Computed values

| Compound | Symmetry | Case | Functional | Remark | E_surf [J m-2] | measured |
|---|---|---|---|---|---|---|
| (001)-oriented ZnCu₄Ni₄ surface | I4/mmm | slab thickness = 7.1 Å | DFT-PBEsol | - | 2.2 | - |
| (110)-oriented InAgAuCa surface | F-43m | slab thickness = 9.8 Å | DFT-HSE06 | doubtful: it includes the strain energy of another functional's geometry | 0.7 | - |
| In3GaP2Sb2 | R3m | (11-20) surface, 6.5 Å film | DFT-r2SCAN | - | 0.6 | - |
| (010)-oriented Cd₂BeMgTe₄ surface | Cm | slab thickness = 8.8 Å | DFT-r2SCAN | - | 0.3 | - |
| (11-20)-oriented Ca₃SeC₃ surface | P-6m2 | slab thickness = 10.1 Å | r²SCAN+D3(BJ)-ATM | - | 1.1 | - |
| (100)-oriented AuNi₂Hf₂ surface | P4/mbm | slab thickness = 3.5 Å | MS-PBEl | doubtful: it includes the strain energy of another functional's geometry | 2.1 | - |
| (101)-oriented Nb₅Se₄ surface | I4/m | slab thickness = 6.4 Å | HSEsol | doubtful: it includes the strain energy of another functional's geometry | 1.5 | - |
| (101)-oriented BiLiF₄ surface | I4₁/a | slab thickness = 4.8 Å | DFT-r2SCAN | - | 0.5 | - |
| (010)-oriented ZnBeTe₂ surface | Pna2₁ | slab thickness = 8.2 Å | PBEsol+U | doubtful: it includes the strain energy of another functional's geometry | 0.4 | - |
| (010)-oriented VMoW₂O₈ surface | Cmmm | slab thickness = 6.8 Å | PET-OMat-S (machine-learned potential) | - | 0.9 | - |
| (11-20)-oriented Ca₂NCl surface | P6₃/mmc | slab thickness = 7.2 Å | DFT-HSE06 | - | 0.9 | - |
| (110)-oriented VNbTi surface | P4/nmm | slab thickness = 8.9 Å | PET-OMat-S (machine-learned potential) | - | 1.8 | - |
| BaAgAsTe3 | P21/m | (110) surface, 11.6 Å film | DFT-HSE06 | - | 0.2 | - |
| (10-10)-oriented ZrNiAl-type SnPdLa surface | - | slab thickness = 13.1 Å | HISS | doubtful: it includes the strain energy of another functional's geometry | 1.1 | - |
| CaPd2Au4 | I4/mmm | (101) surface, 4.2 Å film | DFT-PBEsol | - | 1.4 | - |
| (001)-oriented Ta₂Ti₂C₃ surface | C2/m | slab thickness = 5.2 Å | DFT-PBEsol | - | 2.5 | - |
| (101)-oriented Ga₃VNb₄ surface | I4/mcm | slab thickness = 11.1 Å | DFT-r2SCAN | - | 2.3 | - |
| (11-20)-oriented SrBaLi₂Sb₂ surface | P-3m1 | slab thickness = 12.1 Å | DFT (LDA) | doubtful: it includes the strain energy of another functional's geometry | 0.7 | - |
| RuPt2Ni2Al5 | P4mm | (110) surface, 8.5 Å film | PET-OMat-S (machine-learned potential) | - | 1.4 | - |
| (010)-oriented AlGa₃InSb₅ surface | Cm | slab thickness = 4.4 Å | DFT-r2SCAN | - | 0.4 | - |
| (110)-oriented RbPS₃ surface | Immm | slab thickness = 5.4 Å | DFT (LDA) | doubtful: it includes the strain energy of another functional's geometry | 0.1 | - |
| (100)-oriented β-FeBiO₃ surface | Pnma | slab thickness = 8.3 Å | DFT-PBEsol | not the ground state; doubtful | 0.6 | - |
| LiTiTe2 | P-3m1 | (10-10) surface, 10.1 Å film | DFT-PBEsol | - | 0.5 | - |
| ZnTa2O6 | P42/mnm | (001) surface, 9.2 Å film | OFR2 | doubtful: it includes the strain energy of another functional's geometry | 1.9 | - |
| (110)-oriented CuAgScY surface | P4mm | slab thickness = 11.9 Å | DFT (LDA) | doubtful: it includes the strain energy of another functional's geometry | 1.3 | - |
| (001)-oriented Ga₂V₂Nb surface | C2/m | slab thickness = 14.5 Å | DFT-HSE06 | doubtful: it includes the strain energy of another functional's geometry | 2.7 | - |
| (11-20)-oriented CoFe₅Mn₂ surface | P-6m2 | slab thickness = 6.1 Å | DFT-PBEsol | doubtful | 3.4 | - |
| (110)-oriented NaCl-type PuTe surface | - | slab thickness = 4.3 Å | DFT-PBEsol | - | 0.9 | - |
| (010)-oriented AuPtCa₂ surface | P2₁/m | slab thickness = 6.6 Å | DFT-HSE06 | doubtful: it includes the strain energy of another functional's geometry | 0.8 | - |
| (110)-oriented Pt surface | I4/mmm | slab thickness = 11.9 Å | WC | doubtful: it includes the strain energy of another functional's geometry | 1.7 | Pt (phase not stated): mean surface energy = 2.28 J/m² (at melting point) |
| (010)-oriented Ca₃Sr₂Ba₄ surface | C2/m | slab thickness = 4.7 Å | DFT-r2SCAN | - | 0.4 | - |
| (010)-oriented RuSr₃C₄ surface | C2/m | slab thickness = 5.6 Å | DFT-r2SCAN | - | 1.2 | - |